NaMgBO3 (space group C2/c), holes / r2SCAN + SOC / S (600 K, doping 1e+18 cm⁻³): 728 uV/K / S (600 K, doping 1e+19 cm⁻³): 530 uV/K / S (600 K, doping 1e+20 cm⁻³): 334 uV/K / S (600 K, doping 1e+21 cm⁻³): 153 uV/K
Rb2CuVS4 (space group Fddd), at 300 K / r2SCAN+rVV10 / lattice thermal conductivity: 1.2 W/(m K) / lattice contribution to thermal conductivity in the isotopically pure limit: 1.2 W/(m K) / lattice thermal conductivity at a crystallite size of 100 nm: 1.1 W/(m K) / thermal diffusivity of the lattice: 0.85 mm²/s / isochoric heat capacity per unit volume: 1.45 MJ/(m³ K) / anharmonic phonon linewidth as a percentage of phonon frequency (weighted by heat capacity): 2.9
Dy2Sn2O7 (space group Fd-3m) / r2SCAN / average on-site force constant of Dy: 184 N/m / average on-site force constant of Sn: 458 N/m / average on-site force constant of O: 212 N/m
BaCaNiF6 (space group P-31c) / HSE06 / high-frequency relative permittivity: 2.08 / real part of the refractive index: 1.44 / optical birefringence: 0.012 / sub-gap reflectivity R: 0.033 / high-frequency polarizability α∞: 9.53 Å³ per formula unit
CaIn2S4 (space group Cccm) / r2SCAN / average vibrational frequency of the calcium atoms: 129 cm-1 / average vibrational frequency of the indium atoms: 124 cm-1 / average vibrational frequency of the sulfur atoms: 230 cm-1
K2NaAlF6 (space group Fm-3m) / r2SCAN / F_vib(50 K): 50 meV atom⁻¹ / F_vib(100 K): 48 meV atom⁻¹ / F_vib(200 K): 34 meV atom⁻¹ / F_vib(298 K): 12 meV atom⁻¹ / F_vib(600 K): -94 meV atom⁻¹ / F_vib(1000 K): -293 meV atom⁻¹
CsTiI3 (space group C2/c) / r2SCAN+U+rVV10 and PBEsol+U / static dielectric constant ε0: 7.4
ordered MgTe0.25Se0.75 (space group R3m) / r2SCAN and r2SCAN+rVV10 / frequency of the highest polar LO mode: 339 cm-1
double perovskite Ca2TiSiO6, electrons / r2SCAN + SOC / max. power factor/τ (T = 300 K): 25 ×10¹⁰ W/(m K² s) / max. power factor/τ (T = 600 K): 58 ×10¹⁰ W/(m K² s) / max. power factor/τ (T = 900 K): 77 ×10¹⁰ W/(m K² s)
LaMn2SiN (space group Cmcm), at 600 K / r2SCAN / lattice thermal conductivity κL of an individual 100 nm crystallite along the a axis: 3.7 W/(m K) / phonon thermal conductivity in the b direction inside one 100 nm grain: 2.8 W/(m K) / single-grain lattice thermal conductivity κl (c axis, 100 nm grain): 3.7 W/(m K)
Nb2Ru3Sn2 (space group R3m) / HSE06 + SOC / electrical conductivity per relaxation time σ/τ of the undoped material at 600 K: 0.011 ×10¹⁸ per Ω m s / electrical conductivity per relaxation time σ/τ of the undoped material at 900 K: 0.18 ×10¹⁸ per Ω m s
cubic perovskite PbTiO3 / r2SCAN (remark: has imaginary modes; without LO-TO splitting) / top zone-centre optical mode: 485 cm-1 [measured: PbTiO3 (tetragonal, P4mm): highest zone-centre phonon = 794 cm⁻¹ (single crystal, A1(LO3) mode, Raman)]
C6H6N9Na3O3 (space group P-62c) / r2SCAN+rVV10 / average vibrational frequency of the sodium atoms: 187 cm-1 / average vibrational frequency of the carbon atoms: 916 cm-1 / average vibrational frequency of the oxygen atoms: 357 cm-1 / average vibrational frequency of the nitrogen atoms: 655 cm-1 / average vibrational frequency of the hydrogen atoms: 1655 cm-1
ordered W0.875Mo0.125Se2 (space group P-6m2) / r2SCAN+rVV10 / 1D u_rms(W) at 298 K: 0.066 Å / 1D u_rms(Mo) at 298 K: 0.066 Å / 1D u_rms(Se) at 298 K: 0.074 Å
Ba3Pt2O9 (space group R-3c) / r2SCAN / 1D u_rms(Ba) at 0 K: 0.039 Å / 1D u_rms(Pt) at 0 K: 0.028 Å / 1D u_rms(O) at 0 K: 0.061 Å
ordered SrHf0.75Zr0.25O3 (space group P-1), electrons / r2SCAN + SOC / S (600 K, doping 1e+18 cm⁻³): -623 uV/K / S (600 K, doping 1e+19 cm⁻³): -427 uV/K / S (600 K, doping 1e+20 cm⁻³): -243 uV/K / S (600 K, doping 1e+21 cm⁻³): -102 uV/K